| Formula | Symmetry | Case | Functional | Remark | Work function φ [eV] |
|---|---|---|---|---|---|
| BaInAs | Pnma | (001) surface, 9.5 Å film | DFT (r2SCAN) | - | 3.45 |
| monoclinic Ag1 Pd8 Zn2 | C2/m, no. 12 | (100) surface, thickness t = 13.1 Å | DFT (r2SCAN) | - | 4.71 |
| hexagonal B1 Te1 Zr2 | P63/mmc, no. 194 | (11-20) surface, thickness t = 9.0 Å | DFT (r2SCAN) | - | 4.05 |
| Ru2Pt3 | R-3m | (10-11) surface, 7.0 Å film | hybrid DFT (HSE06) | - | 5.23 |
| orthorhombic Ca1 Cu2 Ga1 Ge1 | Imm2, no. 44 | (100) surface, thickness t = 12.0 Å | TM | - | 3.52 |
| α-titanium trichloride | - | free-standing 2D crystal, 1-layer-thick film | rev-vdW-DF2 | - | 5.36 |
| monoclinic Bi1 In3 Se1 | P21/m, no. 11 | (100) surface, thickness t = 13.0 Å | DFT (LDA) | - | 4.73 |
| HfPtSe2Te2 | Cm | sheet, 2 layers | rVV10 | doubtful | 5.01 |
| orthorhombic Sr1 Zn1 | Pnma, no. 62 | (001) surface, thickness t = 6.2 Å | optB88-vdW | - | 2.76 |
| tetragonal N4 Ti4 V1 | I4/m, no. 87 | (001) surface, thickness t = 4.2 Å | vdW-DF-C09 | - | 2.75 |
| orthorhombic Hf1 P1 V2 | Cmcm, no. 63 | (110) surface, thickness t = 12.6 Å | DFT-PBEsol | - | 3.88 |
| rhombohedral Cu1 La2 Ni1 O6 | R-3, no. 148 | (11-20) surface, thickness t = 8.2 Å | hybrid DFT (HSE06) | doubtful | 5.75 |
| YPt2Pd3 | R-3m | (0001) surface, 14.0 Å film | hybrid DFT (HSE06) | - | 4.17 |
| monoclinic Ni4 Pd1 | C2/m, no. 12 | (100) surface, thickness t = 3.6 Å | DFT (r2SCAN) | - | 4.60 |
| orthorhombic Al1 Co1 La1 | Pbcm, no. 57 | (100) surface, thickness t = 11.1 Å | hybrid DFT (HSE06) | - | 2.23 |
| orthorhombic In3 Pt2 Sr1 | Cmcm, no. 63 | (110) surface, thickness t = 20.2 Å | DFT-PBEsol | - | 2.49 |